DFT results

Task: estimate the r2SCAN on HSE06 geometries result for substitutional N on the O site neighboring substitutional Hf on the Al site in alpha-aluminium oxide [R-3c] (charge +1, spin 1/2, about C1 symmetry, nucleus: O with 4 Al at 1.86 to 1.98 Å, 2.66 Å from the atom with the most spin) (remark: in a test radical the isotropic part was over 25% off the all-electron value).
Answer: isotropic ¹⁷O hyperfine coupling a -4.50 MHz and axial ¹⁷O hyperfine coupling b (A∥ = a + 2b) -4.36 MHz

Task: estimate the r2SCAN on HSE06 geometries result for substitutional Si on the Hf site neighboring substitutional S on the O site in baddeleyite-type hafnium dioxide (charge +1, spin 1/2, on the O site with 4 Hf at a mean 2.20 Å, about C1 symmetry, nucleus: O with 3 Hf at 2.04 to 2.18 Å, 2.74 Å from the atom with the most spin) (remark: this charge is never the stable one; in a test radical the isotropic part was over 25% off the all-electron value).
Answer: isotropic ¹⁷O hyperfine coupling a -5.56 MHz and axial ¹⁷O hyperfine coupling b (A∥ = a + 2b) -2.15 MHz

Q: What does HSE06 give for substitutional Sn on the Si site neighboring substitutional P on the Si site in α-quartz silicon dioxide [P3221] (charge 0, spin 1/2, about C1 symmetry, nucleus: O with 1 Si at 1.59 Å and 1 Sn at 1.96 Å, 1.96 Å from the atom with the most spin)?
A: The isotropic ¹⁷O hyperfine coupling a is -58.4 MHz, the axial ¹⁷O hyperfine coupling b (A∥ = a + 2b) is -8.71 MHz, the quadrupole coupling eQVzz/h of ¹⁷O is -4.94 MHz, the field-gradient asymmetry η is 0.54, the net spin on the atom (in its Voronoi cell) is 0.054 electrons and the net s spin on the atom (in its PAW sphere) is 0.007 electrons.

Task: estimate the r2SCAN on HSE06 geometries result for substitutional Ir on the Ti site in antiferrodistortive strontium titanium oxide (charge 0, spin 1/2, about C1 symmetry, nucleus: O with 1 Ti at 1.94 Å, 1 Ir at 1.97 Å and 2 Sr at 2.67 to 2.70 Å, 1.97 Å from the atom with the most spin, mean of 2 alike) (remark: some of the distortion may be the host's own; in a test radical the isotropic part was over 25% off the all-electron value).
Answer: isotropic ¹⁷O hyperfine coupling a -8.74 MHz and axial ¹⁷O hyperfine coupling b (A∥ = a + 2b) -11.5 MHz

Task: estimate the r2SCAN on HSE06 geometries result for substitutional Ge on the La site neighboring substitutional Ge on the La site in hexagonal lanthanum(III) oxide (charge -1, spin 1/2, about C1 symmetry, nucleus: O with 4 La at 2.30 to 2.56 Å, part of the defect, 3.38 Å from the atom with the most spin) (remark: this charge is never the stable one; in a test radical the isotropic part was over 25% off the all-electron value).
Answer: isotropic ¹⁷O hyperfine coupling a -0.31 MHz and axial ¹⁷O hyperfine coupling b (A∥ = a + 2b) -0.23 MHz

Q: What does r2SCAN on HSE06 geometries give for substitutional Li on the Ga site neighboring substitutional F on the O site in beta-gallia [C2/m] (charge +2, spin 3/2, on the Ga site with 4 O at a mean 1.84 Å and the O site with 4 Ga at a mean 2.01 Å, about Cs symmetry, nucleus: O with 1 Li at 1.89 Å and 2 Ga at 1.89 to 2.02 Å, 2.99 Å from the atom with the most spin, mean of 2 alike) (remark: the ground state is unsure; in a test radical the isotropic part was over 25% off the all-electron value)?
A: The isotropic ¹⁷O hyperfine coupling a is -34.4 MHz and the axial ¹⁷O hyperfine coupling b (A∥ = a + 2b) is -38.6 MHz.

Q: What does DD-PBE0 on HSE06 geometries give for the O vacancy neighboring substitutional N on the O site in C-type yttrium(III) oxide (charge +2, spin 1/2, about C1 symmetry, nucleus: O with 4 Y at 2.16 to 2.35 Å, 3.13 Å from the atom with the most spin)?
A: The isotropic ¹⁷O hyperfine coupling a is -1.50 MHz, the axial ¹⁷O hyperfine coupling b (A∥ = a + 2b) is -1.73 MHz, the quadrupole coupling eQVzz/h of ¹⁷O is -1.04 MHz and the net spin on the atom (in its Voronoi cell) is 0.012 electrons.

Task: estimate the HSE06 result for substitutional F on the O site neighboring substitutional C on the O site in monoclinic zirconium oxide [P21/c] (charge 0, spin 1/2, on the O site with 4 Zr at a mean 2.21 Å and the O site with 3 Zr at a mean 2.09 Å, about C1 symmetry, nucleus: O with 4 Zr at 2.15 to 2.30 Å, 2.59 Å from the atom with the most spin) (remark: this charge is never the stable one).
Answer: isotropic ¹⁷O hyperfine coupling a -22.2 MHz, axial ¹⁷O hyperfine coupling b (A∥ = a + 2b) -9.45 MHz, quadrupole coupling eQVzz/h of ¹⁷O -1.06 MHz, field-gradient asymmetry η 0.33, net spin on the atom (in its Voronoi cell) 0.061 electrons and net s spin on the atom (in its PAW sphere) 0.003 electrons